Ni2NbGa in P63/mmc was studied in r2SCAN meta-GGA, where its heat of formation equals -0.4 eV per atom.
orthorhombic GdGeIr in Pnma was studied in r2SCAN meta-GGA, where its magnetization M equals 0.0 μB per atom.
Within r2SCAN meta-GGA, orthorhombic Cu3NbS2Se2 in Cmm2 is found to have a cell volume per atom of 22 A^3/atom.
TiMo(PO4)3 in R3c was studied in r2SCAN meta-GGA (remark: the magnetic order is undecided), where its magnetization M equals 0.1 μB per atom.